DFT results

Al6CuIr in #123 | DFT-PBEsol | lowest optical phonon at the zone centre (negative if imaginary): 82.75 cm⁻¹ | resistivity from phonons at 300 K (in the basal plane): 14.18 μΩ cm | resistivity from phonons at 300 K (along c): 13.04 μΩ cm | electron-phonon coupling constant λ: 0.467 | electrons' mean free path at 300 K: 8.809 nm
VCr2S6 in P-31m | rVV10 (remark: doubtful: the cell and its end members may not have kept one structure) | energy of mixing from VS2 and CrS2 in the P-3m1 structure: 5.003 meV/atom
InAgSb2 in #25 | DFT-HSE06 (remark: doubtful: it relaxed to a cell whose proportions differ from the given one's by over 8%; without LO-TO splitting) | top optical phonon: 95 cm-1
NbTa in #227 | MS0 | energy of formation: 0.00 eV/atom
Li4RbCsAsP in #25 | DFT-r2SCAN (remark: without LO-TO splitting) | top optical phonon: 461 cm-1
h-BN in P63/mmc, +1.2% shear strain between [11-20] and [0001] | rVV10 | energy relative to the unstrained cell: 0.031 meV/atom | shear stress: 0.058 GPa
In2ScAlN4 in #166 | PET-OMat-S+D3(BJ) (machine-learned potential) | energy of formation: -0.72 eV/atom
Ga5ZnLu in #123 | SevenNet-0 (machine-learned potential) | volume: 19.0 Å³/atom